Calculated properties

Task: estimate the r2SCAN meta-GGA result for Ti5Ge2Sb2 (Cmce).
Answer: cell volume per atom 18.0 Å³ per atom

Task: estimate the r2SCAN meta-GGA result for Ni2Rh4IrPt intermetallic (P4/mmm).
Answer: cell volume per atom 13.3 Å³ per atom

Q: What does r2SCAN+rVV10 give for LiPb2GaCl6 (R3)?
A: The cell volume per atom is 27.8 Å³ per atom.

Task: estimate the r2SCAN meta-GGA result for Ti3Ta2Nb2 intermetallic (C2/m).
Answer: cell volume per atom 17.6 Å³ per atom